Calculated properties

Formula & Functional & Remark & Result \\
\hline
metathesis reaction TiH$_2$Br$_2$ + AlH$_3$ → TiH$_3$Br + AlH$_2$Br in the gas phase & collision-limit rate theory on ωB97M-V//ωB97X-D3(BJ) & not checked against measurements; no saddle was found, and the real rate may be far lower; the pair may lose H2 instead; one step's saddle wasn't found in DFT; the pair may be trapped as a complex & log10 rate constant (upper bound, cm3 molecule-1 s-1, 100 °C, high-P limit) -14.4; log10 rate constant (upper bound, cm3 molecule-1 s-1, 200 °C, high-P limit) -13.2; log10 rate constant (upper bound, cm3 molecule-1 s-1, 300 °C, high-P limit) -12.4; log10 rate constant (upper bound, cm3 molecule-1 s-1, 400 °C, high-P limit) -11.8 \\
protonolysis reaction ZrF$_4$(g) + H$_2$O$_2$(g) → Zr(OOH)F$_3$(g) + HF(g) & collision-limit rate theory on PBE0-D3(BJ)//ωB97X-D3(BJ) & the same calculation in ωB97M-V missed its lab check on rates; no saddle was found, and the real rate may be far lower & log10 rate constant (upper bound, cm3 molecule-1 s-1, 100 °C, high-P limit) -13.6; log10 rate constant (upper bound, cm3 molecule-1 s-1, 200 °C, high-P limit) -12.7; log10 rate constant (upper bound, cm3 molecule-1 s-1, 300 °C, high-P limit) -12.1; log10 rate constant (upper bound, cm3 molecule-1 s-1, 400 °C, high-P limit) -11.6 \\
gas-phase ligand exchange Zn(C2H5)2 + Al(N(CH3)2)3 → Zn(N(CH3)2)(C2H5) + Al(N(CH3)2)2(C2H5) & collision-limit rate theory on ωB97M-V//ωB97X-D3(BJ) & not checked against measurements; no saddle was found, and the real rate may be far lower; the pair may be trapped as a complex & log10 rate constant (upper bound, cm3 molecule-1 s-1, 100 °C, high-P limit) -15.2; log10 rate constant (upper bound, cm3 molecule-1 s-1, 200 °C, high-P limit) -13.7; log10 rate constant (upper bound, cm3 molecule-1 s-1, 300 °C, high-P limit) -12.7; log10 rate constant (upper bound, cm3 molecule-1 s-1, 400 °C, high-P limit) -12.0 \\
the gas-phase ligand exchange WH3Cl3 + BH3 → WH4Cl2 + BH2Cl & collision-limit rate theory on r²SCAN-D4//ωB97X-D3(BJ) & not checked against measurements; no saddle was found, and the real rate may be far lower; the path was sought to a higher form of the product, so it may be slower & log10 rate constant (upper bound, cm3 molecule-1 s-1, 100 °C, high-P limit) -9.9; log10 rate constant (upper bound, cm3 molecule-1 s-1, 200 °C, high-P limit) -9.6; log10 rate constant (upper bound, cm3 molecule-1 s-1, 300 °C, high-P limit) -9.4; log10 rate constant (upper bound, cm3 molecule-1 s-1, 400 °C, high-P limit) -9.3 \\
bimolecular gas-phase exchange WBr5 + AlI3 → WBr4I + AlBrI2 & collision-limit rate theory on r²SCAN-D4//ωB97X-D3(BJ) & not checked against measurements; no saddle was found, and the real rate may be far lower; strong spin-orbit coupling is left out & log10 rate constant (upper bound, cm3 molecule-1 s-1, 100 °C, high-P limit) -9.9; log10 rate constant (upper bound, cm3 molecule-1 s-1, 200 °C, high-P limit) -9.8; log10 rate constant (upper bound, cm3 molecule-1 s-1, 300 °C, high-P limit) -9.8; log10 rate constant (upper bound, cm3 molecule-1 s-1, 400 °C, high-P limit) -9.7 \\
the gas-phase protolysis Hf(NH2)F3 + NH3 → Hf(NH2)2F2 + HF & collision-limit rate theory on CCSD(T)//ωB97X-D3(BJ) & the same calculation in ωB97M-V missed its lab check on rates; no saddle was found, and the real rate may be far lower & log10 rate constant (upper bound, cm3 molecule-1 s-1, 100 °C, high-P limit) -24.6; log10 rate constant (upper bound, cm3 molecule-1 s-1, 200 °C, high-P limit) -21.3; log10 rate constant (upper bound, cm3 molecule-1 s-1, 300 °C, high-P limit) -19.2; log10 rate constant (upper bound, cm3 molecule-1 s-1, 400 °C, high-P limit) -17.6 \\
the gas-phase protolysis Hf(NH2)2I2 + NH3 → Hf(NH2)3I + HI & collision-limit rate theory on PW6B95-D3(BJ)//ωB97X-D3(BJ) & the same calculation in ωB97M-V missed its lab check on rates; no saddle was found, and the real rate may be far lower; a second search found a slower path, over a saddle & log10 rate constant (upper bound, cm3 molecule-1 s-1, 100 °C, high-P limit) -21.1; log10 rate constant (upper bound, cm3 molecule-1 s-1, 200 °C, high-P limit) -18.6; log10 rate constant (upper bound, cm3 molecule-1 s-1, 300 °C, high-P limit) -16.9; log10 rate constant (upper bound, cm3 molecule-1 s-1, 400 °C, high-P limit) -15.7 \\
protonolysis reaction HfHCl$_3$(g) + H$_2$(g) → HfH$_2$Cl$_2$(g) + HCl(g) & collision-limit rate theory on r²SCAN-D4//ωB97X-D3(BJ) & the same calculation in ωB97M-V missed its lab check on rates; no saddle was found, and the real rate may be far lower & log10 rate constant (upper bound, cm3 molecule-1 s-1, 100 °C, high-P limit) -37.1; log10 rate constant (upper bound, cm3 molecule-1 s-1, 200 °C, high-P limit) -30.9; log10 rate constant (upper bound, cm3 molecule-1 s-1, 300 °C, high-P limit) -26.8; log10 rate constant (upper bound, cm3 molecule-1 s-1, 400 °C, high-P limit) -23.9 \\
metathesis reaction HfH$_3$Cl + SiH$_4$ → HfH$_4$ + SiH$_3$Cl in the gas phase & collision-limit rate theory on ωB97M-V//ωB97X-D3(BJ) & not checked against measurements; no saddle was found, and the real rate may be far lower & log10 rate constant (upper bound, cm3 molecule-1 s-1, 100 °C, high-P limit) -28.5; log10 rate constant (upper bound, cm3 molecule-1 s-1, 200 °C, high-P limit) -24.5; log10 rate constant (upper bound, cm3 molecule-1 s-1, 300 °C, high-P limit) -21.8; log10 rate constant (upper bound, cm3 molecule-1 s-1, 400 °C, high-P limit) -20.0 \\
gas-phase ligand exchange Ni(CH2CHCH2)Cp + Ga(CH3)3 → Ni(CH3)Cp + Ga(CH2CHCH2)(CH3)2 & collision-limit rate theory on PW6B95-D3(BJ)//ωB97X-D3(BJ) & not checked against measurements; no saddle was found, and the real rate may be far lower; part of the path wasn't followed, so the barrier may be higher; one step's saddle wasn't found in DFT; needs a change of spin, so may be far slower & base-10 logarithm of an upper bound to the singlet-path bimolecular rate constant in cm³ molecule⁻¹ s⁻¹ at 100 °C in the high-pressure limit -21.9; base-10 logarithm of an upper bound to the singlet-path bimolecular rate constant in cm³ molecule⁻¹ s⁻¹ at 200 °C in the high-pressure limit -18.7; base-10 logarithm of an upper bound to the singlet-path bimolecular rate constant in cm³ molecule⁻¹ s⁻¹ at 300 °C in the high-pressure limit -16.7; base-10 logarithm of an upper bound to the singlet-path bimolecular rate constant in cm³ molecule⁻¹ s⁻¹ at 400 °C in the high-pressure limit -15.2 \\
the gas-phase ligand exchange RuCl4 + AlH(CH3)2 → RuHCl3 + Al(CH3)2Cl & collision theory for hard spheres 5 Å across & not checked against measurements; no saddle was found, and the real rate may be far lower & log10 rate constant (upper bound, cm3 molecule-1 s-1, 100 °C, high-P limit) -9.5; log10 rate constant (upper bound, cm3 molecule-1 s-1, 200 °C, high-P limit) -9.4; log10 rate constant (upper bound, cm3 molecule-1 s-1, 300 °C, high-P limit) -9.4; log10 rate constant (upper bound, cm3 molecule-1 s-1, 400 °C, high-P limit) -9.4 \\
metathesis reaction ScCl$_3$ + GeH$_4$ → ScHCl$_2$ + GeH$_3$Cl in the gas phase & collision-limit rate theory on CCSD(T)//ωB97X-D3(BJ) & not checked against measurements; no saddle was found, and the real rate may be far lower & log10 rate constant (upper bound, cm3 molecule-1 s-1, 100 °C, high-P limit) -30.7; log10 rate constant (upper bound, cm3 molecule-1 s-1, 200 °C, high-P limit) -25.8; log10 rate constant (upper bound, cm3 molecule-1 s-1, 300 °C, high-P limit) -22.6; log10 rate constant (upper bound, cm3 molecule-1 s-1, 400 °C, high-P limit) -20.3 \\
protonolysis reaction HfH$_2$F$_2$(g) + H$_2$(g) → HfH$_3$F(g) + HF(g) & collision-limit rate theory on PBE0-D3(BJ)//ωB97X-D3(BJ) & the same calculation in ωB97M-V missed its lab check on rates; no saddle was found, and the real rate may be far lower & log10 rate constant (upper bound, cm3 molecule-1 s-1, 100 °C, high-P limit) -40.1; log10 rate constant (upper bound, cm3 molecule-1 s-1, 200 °C, high-P limit) -33.3; log10 rate constant (upper bound, cm3 molecule-1 s-1, 300 °C, high-P limit) -29.0; log10 rate constant (upper bound, cm3 molecule-1 s-1, 400 °C, high-P limit) -25.9 \\
protonolysis reaction In(CH$_3$O)F$_2$(g) + CH$_3$OH(g) → In(CH$_3$O)$_2$F(g) + HF(g) & collision-limit rate theory on ωB97M-V//ωB97X-D3(BJ) & this method missed its lab check on rates; no saddle was found, and the real rate may be far lower & log10 rate constant (upper bound, cm3 molecule-1 s-1, 100 °C, high-P limit) -14.6; log10 rate constant (upper bound, cm3 molecule-1 s-1, 200 °C, high-P limit) -13.7; log10 rate constant (upper bound, cm3 molecule-1 s-1, 300 °C, high-P limit) -13.2; log10 rate constant (upper bound, cm3 molecule-1 s-1, 400 °C, high-P limit) -12.8 \\
gas-phase oxidative addition IrCp(CO) + GeH4 → IrH(GeH3)Cp(CO) & collision theory for hard spheres 5 Å across & not checked against measurements; no saddle was found, and the real rate may be far lower; needs a change of spin, so may be far slower; another path, which needs no crossing of spins, may set the rate; may be far slower at low pressure & base-10 logarithm of an upper bound to the singlet-path bimolecular rate constant in cm³ molecule⁻¹ s⁻¹ at 100 °C in the high-pressure limit -9.5; base-10 logarithm of an upper bound to the singlet-path bimolecular rate constant in cm³ molecule⁻¹ s⁻¹ at 200 °C in the high-pressure limit -9.5; base-10 logarithm of an upper bound to the singlet-path bimolecular rate constant in cm³ molecule⁻¹ s⁻¹ at 300 °C in the high-pressure limit -9.5; base-10 logarithm of an upper bound to the singlet-path bimolecular rate constant in cm³ molecule⁻¹ s⁻¹ at 400 °C in the high-pressure limit -9.4 \\
protonolysis reaction Sc(OH)$_2$Br(g) + H$_2$O(g) → Sc(OH)$_3$(g) + HBr(g) & collision-limit rate theory on CCSD(T)//ωB97X-D3(BJ) & the same calculation in ωB97M-V missed its lab check on rates; no saddle was found, and the real rate may be far lower; a structure keeps a stray imaginary mode & log10 rate constant (upper bound, cm3 molecule-1 s-1, 100 °C, high-P limit) -16.7; log10 rate constant (upper bound, cm3 molecule-1 s-1, 200 °C, high-P limit) -15.2; log10 rate constant (upper bound, cm3 molecule-1 s-1, 300 °C, high-P limit) -14.1; log10 rate constant (upper bound, cm3 molecule-1 s-1, 400 °C, high-P limit) -13.4 \\